Computed values

At the r2SCAN ΔSCF level, an O atom (bonded to 1 Mo at 2.01 Å and 2 Hf at 2.03 to 2.05 Å; 2.9 Å from the defect's centre; 1.9 Å into the monoclinic HfO2(010) from the electrode's outer plane) at N on O's site (1.7 Å into the monoclinic HfO2(010) from the electrode's outer plane) in a stack of m-HfO2(010) between two Mo(110) contacts (5.6 extra O/nm²) (remark: atoms' shifts narrowly missed their lab check; one small model of the interface; the shift's zero is unsure by a few tenths of an eV) shows an O 1s core-level shift relative to the mean binding energy 3 to 5.5 Å from the metal in defect-free monoclinic HfO2(010) of -1.10 eV.
According to PBEsol ΔSCF on r2SCAN+rVV10 geometries, an F atom (in C5HF6O2; bonded to C; one of 6 alike) of reacted hexafluoroacetylacetone (enol) (split into C5HF6O2 (on Ta) and H (on Ta)) on bare θ-TaN(0001), ending in Ta (surface coverage 1.12 nm⁻²) (remark: its lab check passed, but had no case like this; the surface is metastable, as it has a lower form; other products may be lower) has a F 1s binding energy (referenced to the Fermi level, calibrated to one measured line) of 687.12 eV.
At the B3LYP-D4/C-PCM level, the first intermediate in the aqueous cleavage of the Si-P bond of SiF3-PH2 (a cluster model of phosphorus-doped silicon) by F⁻ (3 further explicit waters, etchant at 1 mol/L, associative path; at this point: adduct) shows a length of the Si–P bond to the leaving group of 2.261 Å.
At the DFT-HSE06 level, Pd replacing Si in 4H-silicon carbide (4H polytype, charge -2, spin 1, on the hexagonal site of Si, about C3v symmetry, nucleus: Si with 4 C at 1.81 to 1.91 Å, 3.1 Å from the atom with the most spin, mean of 3 alike) (remark: the ground state is unsure; the isotropic part lacks core polarization) shows an eigenvalue of A(²⁹Si) closest to zero of 5.34 MHz, a median-magnitude eigenvalue of A(²⁹Si) of 6.27 MHz and a largest-magnitude principal value of the ²⁹Si hyperfine tensor of 6.85 MHz.
At the DLPNO-CCSD(T)/CBS//B3LYP-D4 plus ωB97M-V/SMD solvation with no outer waters level, [ReO3(OH)(H2O)](aq) + C2H5NO2(aq) = [ReO3(C2H4NO2)(H2O)](aq) + H2O (ligand, in any protonation state: glycinate) (remark: not checked against measurements, and ωB97M-V/SMD's mean absolute error on binding constants is 9.3 log units) shows a common logarithm of the reaction equilibrium constant at 25 °C of 5.1.
At the optB88-vdW//rev-vdW-DF2 level, Al(CH3)2 adsorbed on Al-terminated RuAl(100) precovered with 2.5 acac per nm² (1.61 nm² cell, acac: acetylacetonate) (remark: the same calculation in rev-vdW-DF2 missed its lab check on clean surfaces; the clean surface's cell may differ in width) shows an adsorption energy penalty vs. the clean surface (positive = weaker binding) of -0.35 eV.
According to CCSD(T)//ωB97X-D3(BJ), the gas-phase ion-pair formation e⁻ + P(OEt)3 → P(OEt)2⁺ + OEt⁻ + e⁻ (remark: not checked against measurements) has a 0 K thermochemical threshold energy of 8.58 eV.
At the HSE06 on r2SCAN geometries (VASP) level, interstitial copper at an intrinsic stacking fault on the (111) plane of cubic aluminum antimonide in #216 (defect charge of +1) (remark: not checked against measurements; uncertain by about 0.005 eV from the potential step across the fault) shows a minimum segregation energy over sites in the planar fault, for the side of the polar fault on which the defect has the lower energy, negative if bound to the fault of -0.053 eV.
According to optB86b-vdW, 6-layer MoS2 in AbA BcB CaC BcB AbA BcB stacking (stacking sequence read from the bottom up, capital letters denote anions) (remark: not checked against measurements) has a calculated E_gap of 0.94 eV.
At the transition-state theory with Eckart tunneling on PBE0-D3(BJ)//ωB97X-D3(BJ) level, the gas-phase reaction Hf(CH3O)3Cp + SiH3NHSiH3 → Hf(N(SiH3)2)(CH3O)2Cp + CH3OH (second reactant: a molecular model of an imide bridge; surface modeled: silicon nitride) (remark: not checked against measurements) shows a log10 of the bimolecular rate constant in cm³/(molecule·s) at 100 °C (high-pressure limit) of -19.8, a log10 of the bimolecular rate constant in cm³/(molecule·s) at 200 °C (high-pressure limit) of -19.0, a log10 of the bimolecular rate constant in cm³/(molecule·s) at 300 °C (high-pressure limit) of -18.5 and a log10 of the bimolecular rate constant in cm³/(molecule·s) at 400 °C (high-pressure limit) of -18.1.
According to DFT-r2SCAN, an In atom (bonded to 4 O; to 5 O without the defect; 3.94 Å from the defect) at interstitial H (charge -1; as H on metal; nearest metals Ga at 1.6 Å, In at 2.2 Å, Zn at 2.6 Å, Zn at 2.7 Å and Ga at 3.6 Å) in amorphous In-Ga-Zn-O (In:Ga:Zn = 1:1:2) (remark: such values missed their lab check, which had only other elements; a learned potential made the glass; usually not the lowest form at this charge; includes a lasting rearrangement of the glass) has an indium-115 quadrupolar coupling C_Q of -289 MHz and a quadrupolar asymmetry parameter η_Q of 0.32.
At the transition-state theory on rev-vdW-DF2 on r2SCAN+rVV10 geometries level, an isolated Cl atom on a free-standing pristine graphene sheet (remark: not checked against measurements; bonds of the sheet break open; the atom probably desorbs more easily than it passes; rough, by a factor of ten or more; no tunnelling) shows a log10 of the rate constant in s⁻¹ for crossing the barrier through the sheet from the landing site at 25 °C of -209.8 and a log10 of the rate constant in s⁻¹ for crossing the barrier through the sheet from the landing site at 400 °C of -87.0.
At the ωB97X-D3(BJ) level, the gas-phase abstraction Zn(C2H5)2 + O → Zn(CH3CH)(C2H5) + OH shows a molar reaction entropy Δ_rS at T = 298 K and p = 1 bar of 39.5 J/(mol K) and a vibrational zero-point term in Δ_rH of -12.8 kJ/mol.
According to DD-PBE0 on HSE06 geometries, O replacing N complexed with a vacant B site in cubic boron nitride in #216 (charge +1, spin 3/2, about C3v symmetry, nucleus: B with 4 N at 1.56 to 1.57 Å, 3.81 Å from the atom with the most spin, mean of 3 alike) (remark: a state with opposed spins is lower; not HSE06's ground state) has an isotropic ¹¹B hyperfine coupling constant of 0.72 MHz, a ¹¹B anisotropic hyperfine constant b (A∥ = a + 2b) of 0.45 MHz, a boron-11 quadrupole coupling constant (QCC) of 0.12 MHz and a N↑ − N↓ in the atom's Voronoi cell of 0.006 electrons.
According to rev-vdW-DF2, COOH* on CO-precovered Rh(211), 9.4 CO nm⁻² (A = 1.07 nm²) (remark: the layer rearranges into a higher form than its reference, and a lower one may exist) has a shortest O–Rh bond length between adsorbate and surface of 2.09 Å, a shortest C–Rh bond length between adsorbate and surface of 2.02 Å, a longest oxygen-carbon bond length in the adsorbate of 1.31 Å and a d_O–H of the adsorbed species of 1.00 Å.
According to DD-PBE0 on HSE06 geometries, Al replacing Y in bixbyite yttrium oxide (charge -1, spin 1/2, on the Y site with 6 O at a mean 2.28 Å, about C1 symmetry, nucleus: O with 4 Y at 2.21 to 2.28 Å, 4.14 Å from the atom with the most spin) (remark: the sign means little, as η is near 1) has a ¹⁷O nuclear quadrupole coupling e²Qq/h of -0.85 MHz.